First-principles data

transition-state theory on RPBE//r²SCAN+rVV10 gives the etch step (*O)SiF3 + H2S(g) → *OH + SiF3(SH)(g) (H2S breaking the last Si-O back bond; once the site has reacted with 2 HF) on α-cristobalite SiO$_2$(101) slab terminated by 4.9 single Si–OH groups per nm² of surface (cell area 1.63 nm²) (remark: r2SCAN+rVV10 missed its lab check on barriers) a log10 reaction rate (s⁻¹ per free site, from gas, 1 Torr, 25 °C) of -30.7, a log10 reaction rate (s⁻¹ per free site, from gas, 1 Torr, 250 °C) of -17.0, a log10 reaction rate (s⁻¹ per free site, from gas, 1 Torr, 600 °C) of -9.5 and a log10 of the rate constant in s⁻¹ for reaction from the adsorbed state at 25 °C of -22.6.
transition-state theory on HSE06-D3(BJ)//r²SCAN+rVV10 predicts that the etch step (*Si)2(*SiH)SiF + HF(g) → (*Si)2SiF2 + *SiH2 (HF breaking the Si-Si dimer bond; doped with As; As in place of a subsurface Si, two bonds from the site) on H/Si(100)-(2×1) with H-Si-Si-H dimers (cell area 1.18 nm²) (remark: r2SCAN+rVV10 missed its lab check on barriers; a state is metallic, and so sensitive to the k-mesh; for very heavy doping, and the dopant's effect is uncertain by about 0.1 eV; its electronic state is in doubt) has a log10 reaction rate (s⁻¹ per free site, from gas, 1 Torr, 25 °C) of -17.5, a log10 reaction rate (s⁻¹ per free site, from gas, 1 Torr, 250 °C) of -8.6, a log10 reaction rate (s⁻¹ per free site, from gas, 1 Torr, 600 °C) of -3.8, a log10 of the rate constant in s⁻¹ for reaction from the adsorbed state at 25 °C of -12.9, a log10 of the rate constant in s⁻¹ for reaction from the adsorbed state at 250 °C of -2.1 and a log10 of the rate constant in s⁻¹ for reaction from the adsorbed state at 600 °C of 3.7.